First-principles data

compound; space group; method; result; experiment
Tl2In2Te3; R-3m; r2SCAN+rVV10; "calculated density 6.77 g/cc; crystal binding energy relative to isolated atoms 2.86 eV atom⁻¹; DOS at the Fermi level 0.05 per eV per atom"; -
AsPPt; No. 198; r2SCAN; "calculated density 9.90 g/cc; E_hull (compound itself excluded from the hull) 17 meV per atom; crystal binding energy relative to isolated atoms 4.65 eV atom⁻¹"; -
CaCu5-type Ni₅Y; -; r2SCAN; "calculated density 7.99 g/cc; E_hull (compound itself excluded from the hull) -36 meV per atom; crystal binding energy relative to isolated atoms 4.86 eV atom⁻¹; DOS at the Fermi level 0.72 per eV per atom"; density 7.76 g/cm³ (CaCu5 type, X-ray density from lattice constants)
B2 thallous chloride; -; optB86b-vdW; "calculated density 7.18 g/cc; E_hull (compound itself excluded from the hull) -195 meV per atom"; density 7 g/cm³ (CsCl type (B2))